ωB97M-V/SMD//B3LYP-D4 run on second intermediate (IM2) in Si-N bond cleavage by H₂SO₄(aq) in silicon nitride modeled as the cluster Si(NH₂)₃-NHSiH₃, 3 further explicit waters, etchant at 1 mol/L, its parts already together, associative path; at this point: adduct finished: Wiberg bond order (WBO) of the silicon–nitrogen bond to the leaving group = 0.78, intrinsic atomic orbital (IAO) charge on the Si center = 1.75 e, leaving N atom charge (IAO) = -1.18 e, Wiberg bond order (WBO) of the new silicon–oxygen bond = 0.76
optB88-vdW//rev-vdW-DF2 run on the reaction H2O* + I* → HI* + OH* on Mo(110) (remark: not checked against measurements) finished: reaction energy at infinite separation of the adsorbed species = 0.98 eV